Compound & Case & Theory & r_Ga–C (bond formed during the reaction) [angstrom] & MBO(Ga–C) for the bond formed during the reaction \\
\hline
the reactant complex of the gas-phase ligand exchange Ni(CH2CHCH2)2 + Ga(CH3)3 → Ni(CH2CHCH2)(CH3) + Ga(CH2CHCH2)(CH3)2 & singlet & ωB97X-D3(BJ) & 3.30 & 0.04 \\